palladium aluminum antimonide Pd$_{6}$AlSb [No. 65] | HSE06 | theoretical band gap 0.00 eV
CuNi$_{4}$In intermetallic [No. 187] | PBEsol+DMFT | theoretical band gap 0.00 eV
Fe$_{6}$BGe$_{2}$ [No. 189] | AM05 | theoretical band gap 0.00 eV
manganese boride MnB$_{4}$ [No. 71] | HISS | theoretical band gap 0.00 eV
Ta$_{3}$Ir$_{4}$Co intermetallic [No. 123] | PBEsol+SOC | theoretical band gap 0.00 eV
AlHfTaO6 [P42nm, #102], on the lattice of AlGeTaO6 | r²SCAN | theoretical band gap 3.42 eV
C$_{18}$H$_{10}$F$_{6}$ [No. 2], under 2 GPa | LDA | theoretical band gap 1.22 eV
sodium lanthanum zirconium oxide NaLaZr$_{2}$O$_{6}$ [No. 15] | r²SCAN | theoretical band gap 4.32 eV